| Formula | System | Method | Remark | Minimum energy thermochemically required for the reaction at 0 K [eV] |
|---|---|---|---|---|
| gas-phase dissociative electron attachment e⁻ + GeCl3(hfac) → GeCl2(hfac) + Cl⁻ | hfac: hexafluoroacetylacetonato | r²SCAN-D4//ωB97X-D3(BJ) | not checked against measurements | -0.78 |
| gas-phase ion-pair formation e⁻ + SiCl2(NMe2)2 → SiCl2(NMe2)⁻ + NMe2⁺ (rearranged) + e⁻ | - | PBE0-D3(BJ)//ωB97X-D3(BJ) | not checked against measurements | 7.70 |
| gas-phase ion-pair formation e⁻ + Se(NMe2)2 → Se(NMe2)⁻ + NMe2⁺ (rearranged) + e⁻ | - | B2GP-PLYP-D3(BJ)//ωB97X-D3(BJ) | not checked against measurements | 6.15 |
| gas-phase dissociative ionization e⁻ + SbH(tBu)2 → Sb(tBu)2⁺ + H + 2 e⁻ | - | PBE0-D3(BJ)//ωB97X-D3(BJ) | not checked against measurements | 9.66 |
| gas-phase dissociative ionization e⁻ + MoCl3(NMe2) → MoCl2(NMe2) + Cl⁺ + 2 e⁻ | - | CCSD(T)//ωB97X-D3(BJ) | not checked against measurements | 16.29 |
| gas-phase dissociative electron attachment e⁻ + triaz → (CH3)2CHNNNC(CH3)2⁻ + H | parent molecule: the neutral radical of the 1,3-diisopropyltriazenido ligand | CCSD(T)//ωB97X-D3(BJ) | not checked against measurements | 1.40 |
| electron-impact ion-pair formation from gas-phase Fe(CO)2(NO) yielding Fe(CO)2⁺ and NO⁻ | - | CCSD(T)//ωB97X-D3(BJ) | not checked against measurements; some of this molecule's thresholds have a large triples correction | 8.67 |
| gas-phase dissociative electron attachment e⁻ + CrO2(OiPr)2 → CrO2(OiPr) + OiPr⁻ | - | ωB97M-V//ωB97X-D3(BJ) | not checked against measurements; the double hybrid and the other functionals disagree | 1.18 |
| gas-phase dissociative ionization e⁻ + SnMe2(CF3) → SnMe(CF3) + CH3⁺ + 2 e⁻ | - | CCSD(T)//ωB97X-D3(BJ) | not checked against measurements | 11.38 |
| the gas-phase dissociative ionization e⁻ + SiCl3(hfac) → SiCl3⁺ + hfac + 2 e⁻ | hfac: hexafluoroacetylacetonato | ωB97M-V//ωB97X-D3(BJ) | not checked against measurements | 12.05 |
| the gas-phase dissociative electron attachment e⁻ + TiF4(NCMe) → TiF3(NCMe)⁻ (rearranged) + F | NCMe: acetonitrile | PBE0-D3(BJ)//ωB97X-D3(BJ) | not checked against measurements | 3.27 |
| gas-phase dissociative electron attachment e⁻ + YCl3(PMe3) → YCl3⁻ + PMe3 | - | B2GP-PLYP-D3(BJ)//ωB97X-D3(BJ) | not checked against measurements | 0.10 |
| the gas-phase dissociative electron attachment e⁻ + YEt2(OH) → YEt2 + OH⁻ | - | PBE0-D3(BJ)//ωB97X-D3(BJ) | not checked against measurements | 3.76 |
| gas-phase ion-pair formation e⁻ + Te(NH2)(NHtBu) → Te(NHtBu)⁺ + NH2⁻ + e⁻ | - | PBE0-D3(BJ)//ωB97X-D3(BJ) | not checked against measurements; a ground state's spin is unsure | 9.10 |
| gas-phase dissociative electron attachment e⁻ + Mn(OH)(acac) → Mn(acac) + OH⁻ | acac: acetylacetonato | B2GP-PLYP-D3(BJ)//ωB97X-D3(BJ) | not checked against measurements | 2.62 |
| gas-phase dissociative ionization e⁻ + SeMe(NiPr2) → SeMe⁺ + NiPr2 + 2 e⁻ | - | B2GP-PLYP-D3(BJ)//ωB97X-D3(BJ) | not checked against measurements | 10.78 |
| gas-phase dissociative electron attachment e⁻ + Nb(iPr)F4 → Nb(iPr)F3 + F⁻ | - | ωB97M-V//ωB97X-D3(BJ) | not checked against measurements | 2.01 |
| the gas-phase dissociative ionization e⁻ + W(CO)5(NMe3) → W(CO)4(NMe3)⁺ (rearranged) + CO + 2 e⁻ | - | PBE0-D3(BJ)//ωB97X-D3(BJ) | not checked against measurements | 8.94 |
| gas-phase dissociative electron attachment e⁻ + Ga(NH2)(NHtBu)2 → Ga(NH2)(NHtBu) + NHtBu⁻ | - | B2GP-PLYP-D3(BJ)//ωB97X-D3(BJ) | not checked against measurements | 2.87 |
| gas-phase ion-pair formation e⁻ + Sc(NH2)(OEt)2 → Sc(NH2)(OEt)⁺ + OEt⁻ + e⁻ | - | B2GP-PLYP-D3(BJ)//ωB97X-D3(BJ) | not checked against measurements | 9.14 |
| gas-phase dissociative ionization e⁻ + HfCl3(hmds) → HfCl2(hmds)⁺ (rearranged) + Cl + 2 e⁻ | hmds: bis(trimethylsilyl)amido | ωB97M-V//ωB97X-D3(BJ) | not checked against measurements | 10.69 |
| gas-phase dissociative electron attachment e⁻ + Co(vtms)(CO)2(NO) → Co(vtms)(CO)(NO)⁻ + CO | vtms: vinyltrimethylsilane | ωB97M-V//ωB97X-D3(BJ) | not checked against measurements; the double hybrid and the other functionals disagree; spin-contaminated | -0.20 |
| gas-phase dissociative ionization e⁻ + SeMe(OSiMe3) → Se(OSiMe3)⁺ + CH3 + 2 e⁻ | - | ωB97M-V//ωB97X-D3(BJ) | not checked against measurements | 10.61 |
| gas-phase ion-pair formation e⁻ + La(iPr-fmd)3 → La(iPr-fmd)2⁺ + iPr-fmd⁻ + e⁻ | iPr-fmd: N,N'-diisopropylformamidinato | B2GP-PLYP-D3(BJ)//ωB97X-D3(BJ) | not checked against measurements | 7.15 |
| gas-phase dissociative ionization e⁻ + WCp(NO) → W(NO)⁺ + Cp + 2 e⁻ | - | CCSD(T)//ωB97X-D3(BJ) | not checked against measurements; some of this molecule's thresholds have a large triples correction; a ground state's spin is unsure | 12.39 |
| gas-phase dissociative electron attachment e⁻ + WCl5(NHtBu) → WCl5⁻ + NHtBu | - | B2GP-PLYP-D3(BJ)//ωB97X-D3(BJ) | not checked against measurements | -0.72 |
| gas-phase dissociative electron attachment e⁻ + CrO2(OH)(OiPr) → CrO2(OiPr) + OH⁻ | - | r²SCAN-D4//ωB97X-D3(BJ) | not checked against measurements; the double hybrid and the other functionals disagree | 2.20 |
| the gas-phase dissociative ionization e⁻ + Ti(NMe2)3(OSiH3) → Ti(NMe2)3 + SiH3O⁺ (rearranged) + 2 e⁻ | - | r²SCAN-D4//ωB97X-D3(BJ) | not checked against measurements | 11.77 |
| gas-phase dissociative electron attachment e⁻ + HNsBu2 → CH3CH2CHNHCH(CH3)CH2CH3 + CH3⁻ | parent molecule: di-sec-butylamine | CCSD(T)//ωB97X-D3(BJ) | not checked against measurements | 3.39 |
| gas-phase dissociative ionization e⁻ + Se(NEt2)(OH) → Se(OH)⁺ + NEt2 + 2 e⁻ | - | CCSD(T)//ωB97X-D3(BJ) | not checked against measurements | 11.44 |
| gas-phase dissociative electron attachment e⁻ + Ti(NEt2)4 → Ti(NEt2)3 + NEt2⁻ | - | ωB97M-V//ωB97X-D3(BJ) | not checked against measurements | 2.53 |
| the gas-phase dissociative electron attachment e⁻ + Hf(MeCp)Me → Hf(MeCp)⁻ + CH3 | - | CCSD(T)//ωB97X-D3(BJ) | not checked against measurements; a ground state's spin is unsure; spin-contaminated | 2.56 |